Calculated properties

[ωB97M-V//ωB97X-D3(BJ)] gaseous Co(MeCp)(chd), name: (1,3-cyclohexadiene)(methylcyclopentadienyl)cobalt: Co(3d) character of the hole left by vertical ionisation = 84 %, C(2p) character of the hole left by vertical ionisation = 11 %, RMS radius of the orbital vacated by vertical ionization = 1.1 Å